Computed values

When monolayer NbOCl2 in the NbOI2 structure (biaxially strained by -4%, initialized in a polar state and then relaxed) is calculated with DFT-r2SCAN (remark: the same calculation in r2SCAN+rVV10 missed its lab check; it has no polar well), the polar displacement of the metals along the metal-oxygen chain axis is 0.000 Å.